Compound  Symmetry  Functional  Remark  Magnetic moment per atom [μB/atom]
Ba3Ag(PF6)8  Amm2  HSE06+D3  the magnetic order is undecided  0.0
orthorhombic PrRhS3  Pnma, orthorhombic  r²SCAN  4f moments left out  0.0
orthorhombic VSbO5  Pnna, orthorhombic  r²SCAN  -  0.0
orthorhombic CsRb2CaH5  Immm, orthorhombic  r2SCAN+rVV10  -  0.0
orthorhombic Rb2Pt2In  Immm, orthorhombic  r2SCAN+rVV10  -  0.0
cubic Sc3TaC4  Pm-3m, cubic  r²SCAN  -  0.0
monoclinic YScO2(O2)  Cm, monoclinic  r²SCAN  -  0.0
orthorhombic Y7AlW8O32  Fmm2, orthorhombic  r2SCAN+U  the magnetic order is undecided  0.2